First-principles data

r²SCAN run on CaMg2NP (space group P4/mmm) finished: directional harmonic mean hole mass ⟨1/mh*⟩⁻¹ = 0.203 mₑ, median optical transition energy = 4.115 eV
HSE03 run on NiPtRu2 (space group Cmmm), +0.8% (100) biaxial strain finished: V/N = 13 Å³ per atom
r2SCAN+rVV10 run on Ni6Zr2HfMg3 (space group Immm) finished: formation energy from the elements = -0.3 eV atom⁻¹
HSEsol run on Pt2Nb2Ca (space group I4/mmm) finished: lowest Γ-point phonon frequency excluding acoustic modes (imaginary reported as negative) = 75.32 cm^-1
r²SCAN run on Ag2SiSe3 (space group Imm2) (remark: doubtful: the gap is so narrow that the bands may be crossed or inverted) finished: theoretical energy band gap = 0.1 eV
LDA run on RhLaSi (space group P4/nmm) finished: D(E) averaged from about 0.2 eV below to about 0.2 eV above EF = 0.453 states/eV per atom
GFN1-xTB (tight binding) run on Al2GaIn2P5 (space group I-4m2) finished: V/N = 23 Å³ per atom
MACE-MPA-0 (machine-learned potential) run on CuTi2Ge (space group P4/mmm) finished: lowest Γ-point phonon frequency excluding acoustic modes (imaginary reported as negative) = 110.1 cm^-1
r²SCAN run on Al4NP2As (space group Pmm2), +1% uniaxial strain along [001], other dimensions held (remark: without LO-TO splitting) finished: highest-frequency Γ mode without LO–TO splitting = 538 cm^-1
HISS run on AlGa2As3 (space group Cmc2_1) finished: theoretical energy band gap = 2.1 eV
HSE06 run on ScNiC2 (space group P4/nmm) finished: V/N = 10 Å³ per atom
HISS run on BiAg2Ni3 (space group P-6m2), lattice parameters set to Ni3In2Bi values finished: theoretical energy band gap = 0.0 eV
r²SCAN run on TiBaP2O8 (space group P-3m1) finished: V/N = 14 Å³ per atom
r2SCAN+SOC run on Al2Cu2Se3S (space group C2) finished: V/N = 21 Å³ per atom
BEEF-vdW run on Al2Hg2ScBa (space group P-3m1) (remark: without LO-TO splitting) finished: highest-frequency Γ mode without LO–TO splitting = 252 cm^-1
r²SCAN run on ThK2GeSeS3 (space group Pm) finished: density ρ = 4.193 g cm⁻³, average distance from each atom to its closest neighbor = 2.857 Å, unit-cell parameter a = 7.160 Å, b lattice parameter = 4.202 Å, c lattice constant = 7.716 Å, cell angle beta (conventional cell) = 107.8 degrees
HSEsol run on Sc2AlN3 (space group P-3m1), -0.5% biaxial strain in the (0001) plane finished: theoretical minimum vertical band gap = 2.958 eV, E(ε) − E(0) = 1.010 meV per atom, mean biaxial stress (tension positive) = -2.989 GPa
PET-OMat-S (machine-learned potential) run on CdPb3Sn2Se4Te2 (space group C2) finished: formation energy from the elements = -0.4 eV atom⁻¹
r²SCAN run on GaCuBeTe3 (space group Cm) finished: V/N = 26 Å³ per atom
HSE06 run on W2ZrTa3 (space group P4/mmm), lattice parameters set to Ta3NbW2 values finished: theoretical energy band gap = 0.0 eV
WC run on Ni2Pt (space group Cmcm) finished: D(E) averaged from about 0.2 eV below to about 0.2 eV above EF = 1.500 states/eV per atom, DOS spin polarization near EF = -64.97 %, maximum local spin moment = 0.748 μ_B
GGA-PBEsol run on PbAuSb (space group F-43m) (remark: doubtful) finished: D(E) averaged from about 0.4 eV below to about 0.4 eV above EF = 0.320 states/eV per atom
GFN1-xTB (tight binding) run on WC-type zirconium monosulfide (space group P-6m2), +2% (10-10) biaxial strain finished: lowest Γ-point phonon frequency excluding acoustic modes (imaginary reported as negative) = 153.5 cm^-1
OFR2 run on Al2NbCu (space group P4/mmm) finished: D(E) averaged from about 0.2 eV below to about 0.2 eV above EF = 0.269 states/eV per atom, Fermi velocity averaged over the Fermi surface = 5.849 10⁵ m/s